With PBEsol, we obtain for neutral interstitial germanium in trigonal MgGeN2 (P3m1, no. 156) (+1.6% biaxial epitaxial strain on (0001) (ordered-phase indexing), 36-atom simulation cell) a largest displacement of a host atom of 1.394 Å.

Calculations on neutral hydrogen in an interstitial position in tetragonal Ti2AlCu (P4/mmm, no. 123) (32-site supercell) with PBEsol yield a largest displacement of a host atom of 0.069 Å.

With r2SCAN, we obtain for neutral oxygen in an interstitial position in trigonal HfTi2C3 (P-3m1, no. 164) (24-site supercell) a largest displacement of a host atom of 0.234 Å.

With PBE, we obtain for a neutral nitrogen vacancy (3-fold site) in tetragonal ScV4N5 (P4/mmm, no. 123) (30-site supercell) a largest displacement of a host atom of 0.257 Å.

Calculations on neutral hydrogen in an interstitial position in tetragonal Hf2Au (I4/mmm, no. 139) (-0.75% biaxial strain in the (001) plane, 27-atom supercell) with PBEsol yield a largest displacement of a host atom of 0.073 Å.

With r2SCAN, we obtain for a neutral O interstitial in CSi7 (Amm2) (32-atom cell) a largest displacement of a host atom of 0.384 Å.

Calculations on neutral interstitial nitrogen in AlN (36-site supercell) with PBEsol yield a largest displacement of a host atom of 0.617 Å.

Calculations on a neutral antimony vacancy in NaFe4Sb12 skutterudite (34-site supercell) with PBEsol yield a largest displacement of a host atom of 0.321 Å.

With PBE, we obtain for neutral lithium in an interstitial position in AlAs (32-site supercell) a largest displacement of a host atom of 0.052 Å.

With PBEsol, we obtain for neutral interstitial hafnium in tetragonal Zn4HfSiO8 (I-4, no. 82) (28-site supercell) a largest displacement of a host atom of 1.850 Å.

Calculations on neutral copper in an interstitial position in B1 PbS (32-site supercell) with PBE yield a largest displacement of a host atom of 0.309 Å.

With PBEsol, we obtain for a neutral nitrogen vacancy in trigonal InAlNSb (P3m1, no. 156) (36-site supercell) a largest displacement of a host atom of 0.892 Å.

With PBE, we obtain for neutral copper in an interstitial position in tetragonal CdZnO2 (P-4m2, no. 115) (32-site supercell) a largest displacement of a host atom of 0.951 Å.

Calculations on neutral boron in an interstitial position in rutile-type RhO2 (24-site supercell) with PBEsol yield a largest displacement of a host atom of 0.313 Å.

With PBE+D3(BJ), we obtain for neutral copper in an interstitial position in hexagonal W3MoSe8 (P-6m2, no. 187) (36-site supercell) a largest displacement of a host atom of 0.196 Å.

Calculations on neutral interstitial molybdenum in molybdenite (MoS2) (P63/mmc, no. 194) (24-site supercell) with PBE+D3(BJ) yield a largest displacement of a host atom of 0.955 Å.

With r2SCAN, we obtain for neutral hydrogen in an interstitial position in hexagonal TaMoC2 (P-6m2, no. 187) (36-site supercell) a largest displacement of a host atom of 0.056 Å.

Calculations on a neutral aluminum vacancy (site 2 of 6) in monoclinic Al6N5P (Cm, no. 8) (36-site supercell) with r2SCAN yield a largest displacement of a host atom of 0.545 Å.

Calculations on neutral interstitial carbon in tetragonal Zr2CN (P4/nmm, no. 129) (32-site supercell) with PBEsol yield a largest displacement of a host atom of 0.341 Å.

Calculations on neutral interstitial oxygen in tetragonal Th2SiGeO8 (I-4m2, no. 119) (48-site supercell) with r2SCAN yield a largest displacement of a host atom of 0.971 Å.

Calculations on neutral fluorine in an interstitial position in wurtzite CdS (P63mc, no. 186) (36-site supercell) with PBEsol yield a largest displacement of a host atom of 0.212 Å.

With PBE+D3(BJ), we obtain for neutral interstitial indium in trigonal InGa3Se4 (P3m1, no. 156) (-1% biaxial strain in the (0001) plane, 32-atom supercell) a largest displacement of a host atom of 0.444 Å.

With PBE, we obtain for a neutral cobalt vacancy in shandite Co3Sn2S2 (28-site supercell) a largest displacement of a host atom of 0.223 Å.

Calculations on neutral oxygen in an interstitial position in rhombohedral HfNbCN (R3m, no. 160) (28-site supercell) with r2SCAN yield a largest displacement of a host atom of 0.312 Å.